Computed values

Q: What does PBE0-D3(BJ)/SMD//B3LYP-D4 give for the aqueous oxidation of the Si-Si bond of Si(SiH3)2(OH)-SiH3 (a cluster model of silicon) by HO2⁻ (no further explicit waters, etchant at 1 mol/L, multistep oxidation) (remark: this method missed its lab check; with so few waters the separated reactants lie too high, so the etchant seems too reactive)?
A: The largest free energy barrier at 25 °C measured from the reactants or any preceding minimum is 50.0 kJ/mol and the log10 of the Eyring rate constant per bond (s⁻¹) at 25 °C and 1 M etchant is 4.0.

Task: estimate the LC-ωPBE-D3(BJ)/SMD//B3LYP-D4 result for Si-Si bond cleavage in Si(SiH3)F2-SiH3 (a cluster model of silicon) by OH⁻ in aqueous solution (explicit solvation by 3 further H2O, 1 mol dm⁻³ etchant, by an associative mechanism) (remark: this method missed its lab check).
Answer: largest free energy barrier at 25 °C measured from the reactants or any preceding minimum 59.8 kJ/mol and log10 of the Eyring rate constant per bond (s⁻¹) at 25 °C and 1 M etchant 2.3

Task: estimate the r2SCAN-D4/SMD//B3LYP-D4 result for the aqueous oxidation of the Si-Si bond of SiH(OSiH3)(SiH3)-SiH3 (a cluster model of silicon's native oxide) by H2O2 (3 further explicit waters, etchant at 1 mol/L, multistep oxidation) (remark: this method missed its lab check).
Answer: largest free energy barrier at 25 °C measured from the reactants or any preceding minimum 60.5 kJ/mol and log10 of the Eyring rate constant per bond (s⁻¹) at 25 °C and 1 M etchant 2.2

Task: estimate the PBE0-D3(BJ)/SMD//B3LYP-D4 result for the aqueous cleavage of the Si-C bond of Si(OH)3-CH3 (a cluster model of a low-k organosilicate) by HF (3 further explicit waters, etchant at 1 mol/L, an alternative to the lowest path found, associative path) (remark: this method missed its lab check).
Answer: largest free energy barrier at 25 °C measured from the reactants or any preceding minimum 167.2 kJ/mol

Q: What does ωB97M-V/SMD//B3LYP-D4 give for Si-Si bond cleavage in SiH2F-SiH3 (a cluster model of silicon) by HF2⁻ in aqueous solution (1 M etchant, 3 more waters treated explicitly, associative channel, distinct from the lowest-lying path found) (remark: this method missed its lab check; rough, as a constrained structure stands in for a saddle)?
A: The largest free energy barrier at 25 °C measured from the reactants or any preceding minimum is 70.4 kJ/mol.

Q: What does PBE0-D3(BJ)/SMD//B3LYP-D4 give for the aqueous cleavage of the Si-O bond of Si(OH)3-OTi(OH)3 (a cluster model of a silicate of Ti) by water (helped by H3PO4) (3 further explicit waters, etchant at 1 mol/L, an alternative to the lowest path found, associative path) (remark: this method missed its lab check; the metal has fewer neighbors than in many solids, so may react far more easily than its film; the metal may hold too few waters; forms with a further bridge, which can be much lower, were left out)?
A: The largest free energy barrier at 25 °C measured from the reactants or any preceding minimum is 85.0 kJ/mol.

Task: estimate the r2SCAN-D4/SMD//B3LYP-D4 result for the aqueous cleavage of the Ge-S bond of Ge(OH)3-SGeH3 (a cluster model of sulfur-passivated germanium) by acid hydrolysis with H3O⁺ (explicit solvation by 3 further H2O, 1 mol dm⁻³ etchant, by an associative mechanism) (remark: this method missed its lab check; probably too high, as the hydronium must stay beside the bond).
Answer: largest free energy barrier at 25 °C measured from the reactants or any preceding minimum 88.2 kJ/mol and log10 of the Eyring rate constant per bond (s⁻¹) at 25 °C and 1 M etchant -2.7

Task: estimate the ωB97M-V/SMD//B3LYP-D4 result for Ge–Si bond cleavage in Ge(SiH3)(OH)2-SiH3 (SiGe cluster model) by OH⁻ and N(CH3)4⁺ in aqueous solution (associative reaction path, 1 M etchant as a preformed complex, 3 added explicit waters) (remark: this method missed its lab check; ωB97M-V's barriers for Ge and SiGe are far above those from measured etch rates).
Answer: largest free energy barrier at 25 °C measured from the reactants or any preceding minimum 68.1 kJ/mol and log₁₀(k_TST/s⁻¹) per bond (25 °C, [preassociated etchant] = 1 M) 0.9

Task: estimate the r2SCAN-D4/SMD//B3LYP-D4 result for OH⁻-induced splitting of the Hf–N bond in the oxidized hafnium nitride surface model Hf(OH)3-NH2 under aqueous conditions (reactants plus 3 explicit H2O, etchant conc. 1 M, hydrolysis route) (remark: this method missed its lab check; the metal has fewer neighbors than in many solids, so may react far more easily than its film; the metal may hold too few waters; ωB97M-V's barriers on metals are below measured ones).
Answer: largest free energy barrier at 25 °C measured from the reactants or any preceding minimum 43.0 kJ/mol and log10 of the Eyring rate constant per bond (s⁻¹) at 25 °C and 1 M etchant 5.3

Task: estimate the LC-ωPBE-D3(BJ)/SMD//B3LYP-D4 result for the aqueous cleavage of the Si-N bond of SiH(NH2)2-NHSiH3 (a cluster model of hydrogen-rich nitride or polysilazane) by HF with H3O⁺ (3 further explicit waters, etchant at 1 mol/L, its parts already together, a second alternative to the lowest path found, associative path) (remark: this method missed its lab check; ωB97M-V's Si-N barriers are far below those from measured etch rates).
Answer: largest free energy barrier at 25 °C measured from the reactants or any preceding minimum 31.5 kJ/mol

Q: What does ωB97M-V/C-PCM//B3LYP-D4 give for Si-O hydrolysis of Si(OSiH3)2(NH2)-OSiH3 (SiON cluster model) by H2O(l) (extra explicit H2O: 3, medium: pure water, mechanism: associative) (remark: this method missed its lab check)?
A: The largest free energy barrier at 25 °C measured from the reactants or any preceding minimum is 91.4 kJ/mol and the base-10 logarithm of the per-bond Eyring rate (s⁻¹) in neat water at 25 °C is -3.2.

Q: What does r2SCAN-D4/SMD//B3LYP-D4 give for the aqueous cleavage of the Si-N bond of Si(NHSiH3)2(OH)-NHSiH3 (a cluster model of silicon nitride) by HF2⁻ with NH4⁺ (3 further explicit waters, etchant at 1 mol/L, its parts already together, associative path) (remark: this method missed its lab check; ωB97M-V's Si-N barriers are far below those from measured etch rates)?
A: The largest free energy barrier at 25 °C measured from the reactants or any preceding minimum is 51.9 kJ/mol and the log₁₀(k_TST/s⁻¹) per bond (25 °C, [preassociated etchant] = 1 M) is 3.7.

Task: estimate the ωB97M-V/C-PCM//B3LYP-D4 result for the reaction of the OH⁻ anion with SiF3–OSi(OH)2F (model compound for SiO2) that cleaves the Si–O linkage in water (explicit solvation by 3 further H2O, 1 mol dm⁻³ etchant, by an associative mechanism) (remark: this method missed its lab check).
Answer: largest free energy barrier at 25 °C measured from the reactants or any preceding minimum 79.0 kJ/mol and log10 of the Eyring rate constant per bond (s⁻¹) at 25 °C and 1 M etchant -1.0

Task: estimate the ωB97M-V/SMD//B3LYP-D4 result for Si nitride Si-N bond cleavage by F⁻ (Si(OH)3-NH2 cluster, water as solvent) (1 M etchant, 3 more waters treated explicitly, associative channel, distinct from the lowest-lying path found) (remark: this method missed its lab check; ωB97M-V's Si-N barriers are far below those from measured etch rates).
Answer: largest free energy barrier at 25 °C measured from the reactants or any preceding minimum 61.5 kJ/mol

Q: What does PBE0-D3(BJ)/SMD//B3LYP-D4 give for aqueous-phase Zr–O bond scission by HF + H3O⁺ in the ZrO2 model cluster Zr(OH)3-OZr(OH)3 (pathway with the new ligand coordinating to the metal first, 3 additional explicit waters, preformed etchant complex at 1 mol/L) (remark: this method missed its lab check; the metal has fewer neighbors than in many solids, so may react far more easily than its film; the metal may hold too few waters; ωB97M-V's barriers on metals are below measured ones; forms with a further bridge, which can be much lower, were left out)?
A: The largest free energy barrier at 25 °C measured from the reactants or any preceding minimum is 42.7 kJ/mol and the log₁₀(k_TST/s⁻¹) per bond (25 °C, [preassociated etchant] = 1 M) is 5.3.

Task: estimate the r2SCAN-D4/SMD//B3LYP-D4 result for the aqueous cleavage of the Si-O bond of Si(OPO(OH)2)(OSiH3)2-OSiH3 (a cluster model of SiO2) by HF (explicit solvation by 3 further H2O, 1 mol dm⁻³ etchant, by an associative mechanism) (remark: this method missed its lab check).
Answer: largest free energy barrier at 25 °C measured from the reactants or any preceding minimum 30.5 kJ/mol and log10 of the Eyring rate constant per bond (s⁻¹) at 25 °C and 1 M etchant 7.4